Computed values

## Mg-doped tetragonal (P42/nmc) Hf0.75Zr0.25O2 with Mg on 6.25% of cation sites and compensating vacancies on 3.12% of O sites, 0 GPa, Hf23Zr7Mg2O62 quasirandom supercell, single configuration
r²SCAN+rVV10 results
remark: this method missed its lab check; the tetragonal cell is distorted, and is tetragonal only on average
relative energy with respect to the ferroelectric Pca2_1 phase: 6.2 meV per formula unit

## wurtzite GaN (space group P63mc), Ag on Ga's site, charge -2, atom: Ga with 4 N at 1.86 to 1.97 Å, 3.2 Å from the defect
PBEsol ΔSCF on r²SCAN geometries results
remark: such values missed their lab check, which had only other elements
binding-energy shift of the Ga 2p photoemission peak from its position in the defect-free material: -0.95 eV

## MFM capacitor at V = 0 (film: Pca21 Hf0.5Zr0.5O2 (001), both electrodes: W (110)), 8 cation planes thick, ordered alloy, bcc W strained to fit the film, single domain, polarization counted from cubic fluorite, with Ge in place of all the outermost cations at its top interface, polarized away from the top interface, at the interface that the polarization points toward
r²SCAN+rVV10 results
remark: not checked against measurements; an interface reacted
area-normalised count of contacts from film hafnium to electrode tungsten: 15.1 per nm²
shortest contact distance between film Hf and electrode W atoms: 2.87 Å
average length of interfacial contacts between Hf atoms of the film and W atoms of the electrode: 3.33 Å

## α-cristobalite SiO2(101) with a single-silanol density of 4.9 nm⁻², reaction O-H* + O-Mg(C5H5)* → (O)2Mg* + CpH (later ligand exchange; following O-H* + MgCp2 → O-Mg(C5H5)* + CpH; the grafted Mg is bonded to one O and one OH of the surface), 1.63 nm² supercell
transition-state theory on HSE06-D3(BJ)//r²SCAN+rVV10 with a ωB97M-V cluster correction results
remark: r2SCAN+rVV10 missed its lab check on barriers; a lower path may exist; may be largely strain; the products lie above the transition state
decadic logarithm of the unimolecular rate constant in s⁻¹ for barrier crossing at 100 °C: 8.5
decadic logarithm of the unimolecular rate constant in s⁻¹ for barrier crossing at 200 °C: 9.4
decadic logarithm of the unimolecular rate constant in s⁻¹ for barrier crossing at 300 °C: 9.9
decadic logarithm of the unimolecular rate constant in s⁻¹ for barrier crossing at 400 °C: 10.3

## tin adatom on ruthenium (10-10)
transition-state theory on PBEsol results
remark: the same calculation in r2SCAN+rVV10 missed its lab check on barriers
site-to-site jump frequency per path along the second-easiest direction at 25 °C: 5.2e-08 s⁻¹
site-to-site jump frequency per path along the second-easiest direction at 100 °C: 0.00045 s⁻¹
site-to-site jump frequency per path along the second-easiest direction at 250 °C: 14 s⁻¹
site-to-site jump frequency per path along the second-easiest direction at 400 °C: 4200 s⁻¹

## ordinary bond between two As atoms in the near-interface region of Al2O3 on (001)-oriented, As-terminated In0.5Ga0.5As, 1.2 Å into the In0.5Ga0.5As from interface 1, the upper As-terminated (001) face of In0.5Ga0.5As against Al2O3, total charge 0, reaction: among the atoms of As-As + NH3, a step that breaks As-Al, O-Al and N-H and forms As-H
RPBE results
remark: one path at one site in one model; a more direct path may be much lower; the reactants have a lower arrangement; not checked against measurements
Ea,fwd: 1.17 eV

## θ-aluminium oxide (space group C2/m), H_i–H_i complex, charge +1, spin 1/2, about C1 symmetry, nucleus: H with 1 O at 1.55 Å, part of the defect and with the most spin
PBEsol on HSE06 geometries results
remark: this charge is never the stable one
¹H isotropic hyperfine coupling constant: 878 MHz
¹H dipolar hyperfine coupling T (A∥ = a_iso + 2T): 7.50 MHz
integrated spin magnetization in the atom's Voronoi volume: 0.508 electrons

## amorphous HfOF2 (a-HfOF2), reaction Hf* + F* + H2(g) → HfH* + HF(g) at a top Hf atom (originally bonded to 6 F), 1.39 nm² surface cell
RPBE//r²SCAN+rVV10 results
remark: not checked against measurements; one site of one small amorphous model
ligand uptake energy (negative = exothermic): 1.89 eV

## diamond cubic elemental silicon (space group Fd-3m), F_i–O_i complex, overall spin moment 1 μB when the defect charge is 0, 0 μB when it is -1, metastable arrangement when it is -1
HISS results
remark: one charge is never the lowest (negative U); one charge would lose its carrier to a band; this method missed its lab check
(0/−1) CTL above the VBM: 1.53 eV
(0/−1) CTL below the CBM: -0.11 eV

## β-gallia (space group C2/m), Ca_Ga–In_Ga complex, charge +1, spin 1, on the Ga site with 6 O at a mean 2.00 Å and the Ga site with 6 O at a mean 2.00 Å, about C1 symmetry, nucleus: Ga with 6 O at 1.92 to 2.08 Å, 2.08 Å from the atom with the most spin
HSE06 results
remark: the isotropic part lacks core polarization
smallest-magnitude principal value of the ⁶⁹Ga hyperfine tensor: -20.0 MHz
intermediate-magnitude principal value of the ⁶⁹Ga hyperfine tensor: -20.5 MHz
⁶⁹Ga principal hyperfine coupling constant (largest in magnitude): -21.0 MHz

## gas-phase conversion of W(CH3)6 to W(CH3O)(CH3)5 via protonolysis by CH3OH with release of CH4
PW6B95-D3(BJ)//ωB97X-D3(BJ) results
remark: the same calculation in ωB97M-V missed its lab check on transition metals' reaction enthalpies
ΔHr(T = 298 K): -159.3 kJ/mol

## OH on Ir(111) in the presence of preadsorbed Cp (1.9 × 10¹⁴ cm⁻²), surface cell area 1.61 nm²
rev-vdW-DF2 results
remark: the layer has a lower arrangement that the search missed
nearest-neighbour O_ads–Ir_surf distance: 2.02 Å
intramolecular O–H bond length of the adsorbed species: 0.98 Å

## zincblende gallium(III) phosphide, Ag_Ga defect, q = -2
r²SCAN results
remark: such values missed their lab check, which had only other elements; one k-point can split like atoms by about 0.3 eV
initial-state chemical shift of the P 2p binding energy with respect to the defect-free host, averaged over 4 atoms located 2.4 Å from the center of the defect: -1.16 eV
initial-state chemical shift of the Ga 2p binding energy with respect to the defect-free host, averaged over 11 atoms located 3.8 Å from the center of the defect: -0.71 eV

## ferroelectric orthorhombic hafnium dioxide, In_Hf defect, charge 0, spin 1/2, about C1 symmetry, nucleus: O with 3 Hf at 2.10 to 2.22 Å and 1 O at 2.32 Å, 2.32 Å from the atom with the most spin
PBEsol on HSE06 geometries results
remark: a lower, rearranged state exists; the electron may be partly the host's own
isotropic ¹⁷O HFCC: -29.4 MHz
¹⁷O anisotropic HFCC A_aniso (A∥ = A_iso + 2A_aniso): -56.2 MHz
oxygen-17 quadrupole coupling constant (QCC): -4.76 MHz
integrated spin magnetization in the atom's Voronoi volume: 0.362 electrons

## Al/Ru-terminated RuAl(110) with adsorbed CH3C(C)C(C)CH2
r²SCAN+rVV10//rev-vdW-DF2 results
remark: the same calculation in rev-vdW-DF2 missed its lab check; the slab's lower magnetic state isn't used
ΔEf [CH4(g)/H2(g) reference]: 6.52 eV

## reaction Cu(dmap)2* → Cu(CH3N(CH3)CH2C(CH3)O)(dmap)* + H* on Al/Cu-terminated η2-CuAl(001) (axes b < c < a), dmap: 1-dimethylamino-2-propoxide
harmonic transition-state theory on rev-vdW-DF2 results
remark: this method missed its lab check on barriers; it probably has a faster way to split
log₁₀ of the forward rate constant kf (s⁻¹) at 200 °C: -3.3
log₁₀ of the forward rate constant kf (s⁻¹) at 300 °C: -0.2
log₁₀ of the forward rate constant kf (s⁻¹) at 400 °C: 2.0
log10 of the backward rate constant in site⁻¹ s⁻¹ at 300 °C and unit coverages: 4.4
log10 of the reaction probability per gas-surface collision at 300 °C: 0.0

## the reaction WOCl4* → WCl4* + O* on Si-terminated tetragonal WSi2(112) precovered with 12.1 O per nm², 1.24 nm² cell
harmonic transition-state theory on rev-vdW-DF2 results
remark: this method missed its lab check on clean surfaces' barriers; the surface itself rearranges; it may split as it lands; the barrier may be far too high, as the path may not begin at the reactant's lowest pose; the layer rearranges into a higher form than its reference, and a lower one may exist; may include a further rebuilding of the surface; may be too fast, as any rise to the separated fragments isn't counted
log₁₀ of the forward rate constant kf (s⁻¹) at 200 °C: -11.7
log₁₀ of the forward rate constant kf (s⁻¹) at 300 °C: -7.7
log₁₀ of the forward rate constant kf (s⁻¹) at 400 °C: -4.9

## bare a-InGaZnO4, N atom (in C2H6N; bonded to 2 C, and to Ga of the surface) of the adsorbed product of the step Hf(NMe2)3* → Hf(NMe2)2* + NMe2* (earlier: Hf(NMe2)4 dissociates at its bond to NMe2), surface coverage 0.86 nm⁻²
r²SCAN ΔSCF on r²SCAN+rVV10 geometries results
remark: not checked against measurements; one small patch, and a learned potential made the glass; the product may have lower forms
N 1s core-level shift with respect to N bound to 2 C and Hf in gas-phase Hf(NMe2)4: 0.54 eV
N 1s binding-energy shift excluding final-state relaxation (reference: N bonded to 2 C and Hf in the gas-phase Hf(NMe2)4 precursor): 1.37 eV
final-state contribution to the N 1s binding energy shift relative to N bonded to 2 C and Hf in gas-phase Hf(NMe2)4: -0.83 eV

## the reaction N2H4* → NH2NH* + H* on Rh(111) precovered with 1.9 (MeCp) per nm², 1.57 nm² cell
RPBE//rev-vdW-DF2 results
remark: any barrier to entering the layer is left out
ETS relative to the gas-phase reactant: 0.75 eV

## interstitial C near the interface of nitrided SiO2 on the polar faces of 4H-SiC, 5.5 Å into the amorphous SiO2 from interface 1, the Si face, (0001), of 4H-SiC against nitrided SiO2, bonded to 1 O + 1 Si at charge +2, bonded to 1 O + 2 Si at charge -1
r²SCAN results
remark: one site in one model; includes a wider rearrangement of the stack; the defect moves or rebonds away from this site; the same calculation in HSE06 missed its lab check
effective U for charge state 0: 3.13 eV

## rearranged form of fluorinated wurtzite ZnO(10-10), with F, recoil ejection of O from the surface, single trajectory, 7.681 eV given to the O 1.73 Å lower than the top atom of the slab (3 O-Zn bonds to the surface), directed 25° off the outward normal along a random unobstructed azimuth, 1.34 nm² lateral cell, 0 K
r²SCAN molecular dynamics results
instantaneous restoring force experienced by O at time 6.72 fs: 3.32 eV/Å
instantaneous restoring force experienced by O at time 13.41 fs: 4.72 eV/Å
instantaneous restoring force experienced by O at time 22.23 fs: 3.02 eV/Å
instantaneous restoring force experienced by O at time 35.85 fs: 1.19 eV/Å
instantaneous restoring force experienced by O at time 55.68 fs: 0.38 eV/Å
instantaneous restoring force experienced by O at time 81.44 fs: 0.12 eV/Å

## H interstitial in an amorphous In-Ga mixed oxide (In:Ga = 3:1 by moles of metal), independent structural model 1 with 180 atoms
HSE06 + transition-state theory with r²SCAN prefactors results
remark: a learned potential made the glass; the activation energy is too high, to judge by measurements
log D0 (base 10, D0 in cm²/s) from the Arrhenius relation D = D0 exp(-Ea/kT), q = +1, 100 to 400 °C: -1.2

## gas-phase protolysis Mo((CH3)3CN)2(N(CH3)2)2 + HI → Mo((CH3)3CN)2(N(CH3)2)I + HN(CH3)2
r²SCAN-D4//ωB97X-D3(BJ) results
remark: the same calculation in ωB97M-V missed its lab check on transition metals' reaction enthalpies
ΔHr(T = 298 K): -84.6 kJ/mol

## lateral Cu diffusion within the coincidence-lattice interface of Rh(111) on N-terminated TiN(111), 16:13 surface unit cells, twist angle 13.9°, in-plane strain in TiN of -0.4% and -0.4%
r²SCAN results
remark: this method missed its lab check; an idealized interface
migration barrier of the Cu_Rh–V_Rh complex in the [-101] direction: 1.54 eV
migration barrier of the Cu_Rh–V_Rh complex in the [1-21] direction: 1.54 eV

## pre-reactive complex for gas-phase ligand exchange between RhCl(PF3)2 and SiH2I2 to form RhI(PF3)2 and SiH2ClI, 2S+1 = 1
ωB97X-D3(BJ) results
d(Rh–Cl) for the bond broken by the reaction: 2.34 Å
Mayer bond order of the Rh–Cl bond broken in the reaction: 0.65
d(Si–I) for the bond broken by the reaction: 2.47 Å
Mayer bond order of the Si–I bond broken in the reaction: 0.97
r_Rh–I (bond formed during the reaction): 2.65 Å
Rh–I Mayer BO (bond made in the reaction): 0.56

## amorphous In-Zn-O with In:Zn = 1:2, O atom (neighbours Zn at 1.93 Å (which has 4 O), Zn at 1.94 Å (4 O), Zn at 1.99 Å (4 O), Zn at 2.00 Å (4 O)), quenched sample no. 6, free of defects, convolved with a 1 eV broadening function, energies calibrated on the observed peak of ZnO
LAK with a full core hole on r²SCAN geometries results
remark: not checked against measurements; a learned potential made the glass
σ_peak (O K-edge absorption, 1st of 2 peaks): 0.96 Mb
σ_peak (O K-edge, 2nd of 2 peaks): 1.06 Mb

## monoclinic zirconium oxide, C_O–Cl_O complex, charge -2, spin 1/2, on the O site with 4 Zr at a mean 2.21 Å and the O site with 3 Zr at a mean 2.09 Å, about C1 symmetry, nucleus: Zr with 6 O at 2.11 to 2.28 Å and 1 Cl at 2.41 Å, with the most spin
PBEsol on HSE06 geometries results
remark: not checked against measurements
CQ(⁹¹Zr): -22.1 MHz

## HfO2/SiO2 on Si0.75Ge0.25(001) pseudomorphically strained to Si, O atom (bonded to 2 Si at 1.62 to 1.64 Å with an angle of 132°; 4.2 Å from the defect's centre; 0.9 Å into the amorphous SiO2 from the Si0.75Ge0.25/SiO2 interface at the channel's upper face) at a Si vacancy with added 2 H (charge 0; 2.5 Å into the Si0.75Ge0.25 from the Si0.75Ge0.25/SiO2 interface at the channel's upper face) in a stack
HSE06 results
remark: one small model of the interface; the alloy is an ordered stand-in
IAO-derived net atomic charge q(O) in the ground state: -0.91 e

## bare Ta(110), C atom (in C2H5Al; bonded to 3 H and Al) of reacted AlMe2Cl (split into C2H5Al (on Ta), H (on Ta) and Cl (on Ta)), coverage 0.81 per nm²
r²SCAN ΔSCF on r²SCAN+rVV10 geometries results
remark: not checked against measurements; other products may be lower
initial-state part of the C 1s shift (relative to C bonded to 3 H and Al in gaseous AlMe2Cl, after adding the adsorbate-free surface's work function): 0.50 eV

## SiO2 on Si0.75Ge0.25(001) strained to Si, O atom (bonded to 2 Si at 1.62 to 1.65 Å with an angle of 132°; 3.1 Å from the defect's centre; 1.5 Å into the amorphous SiO2 from the interface) at a Si dangling bond (backed by two Si and one Ge, a centre of the Pb family) (charge 0; spin moment 1 μB; 0.9 Å into the Si0.75Ge0.25 from the interface) in a stack
r²SCAN ΔSCF on HSE06 geometries results
remark: atoms' shifts narrowly missed their lab check; one small model of the interface; the alloy is an ordered stand-in; the mean of any spin-split line
O 1s chemical shift relative to the same atom in the absence of the defect: -0.04 eV

## single antimony adatom at an A-type step, with its square microfacet, on Zn(0001)
transition-state theory on PBEsol with r²SCAN+rVV10's prefactor results
remark: the same calculation in r2SCAN+rVV10 missed its lab check on barriers; only a scale, as the barrier is under 3 kT
single-path rate of adatom descent at the step via the hopping mechanism at 25 °C: 1.7e+11 s⁻¹
single-path rate of adatom descent at the step via the hopping mechanism at 100 °C: 2.8e+11 s⁻¹
single-path rate of adatom descent at the step via the hopping mechanism at 250 °C: 5.1e+11 s⁻¹
single-path rate of adatom descent at the step via the hopping mechanism at 400 °C: 7e+11 s⁻¹

## zirconium monocarbide (ZrC) (space group Fm-3m), vacancy-assisted scandium migration, Zr-site substitutional–vacancy pair, vacancy also on the Zr site
optB86b-vdW on r²SCAN geometries results
remark: not checked against measurements
solute–vacancy binding energy (positive = attractive): 0.83 eV